Calculated properties

A surface Ti atom (bonded to 8 Si, and to O of the adsorbate; 0.2 Å above the adsorbate-free surface's top heavy atom) beside intact adsorbed MoOCl4 on pristine C54 TiSi2(001) (coverage 0.64 per nm²) was studied in PBEsol ΔSCF on r2SCAN+rVV10 geometries (remark: its lab check passed, but had no case like this; the thin slab distorts; the surface is metastable, as it has a lower form; partly dissociated, with a bond stretched by over 18%; its calibration, in a metal, may not carry over; at best metastable, as a reacted form is lower), where its Ti 2p3/2 BE (vs. E_F, one-point calibration to experiment) equals 454.13 eV. The Fe_Ga–Ge_Ga complex in beta-Ga2O3 (charge 0, spin 2, on the Ga site with 4 O at a mean 1.84 Å and the Ga site with 6 O at a mean 2.00 Å, about C1 symmetry, nucleus: O with 1 Ge at 1.73 Å, 1 Ga at 1.97 Å and 1 Fe at 2.13 Å, 2.13 Å from the atom with the most spin) was studied in PBEsol on HSE06 geometries, where its ¹⁷O isotropic hyperfine coupling constant equals -13.2 MHz, its anisotropic part b of the ¹⁷O hyperfine interaction (A∥ = a_iso + 2b) equals -1.86 MHz, its ¹⁷O quadrupole coupling constant equals -6.09 MHz and its Voronoi spin population of the atom equals 0.057 electrons.